Simulation summary

VRuIr2O8 (Immm) was studied in r²SCAN, where its mean interatomic distance between vanadium and its 6 nearest neighbouring atoms equals 1.938 angstrom.
TiV2SnS8 (P2/m) was studied in r²SCAN+D3(BJ), where its mean interatomic distance between vanadium and its 6 nearest neighbouring atoms equals 2.396 angstrom.